{"compound": "CsClF", "space_group": "I4/mmm", "method": "DFT (PBEsol)", "lowest optical phonon frequency at Γ (imaginary shown as negative) [cm-1]": 36.03, "mean clamped-ion dielectric constant": 2.812, "polarization-averaged long-wavelength refractive index": 1.677, "optical anisotropy Δn (ne − no)": 0.427}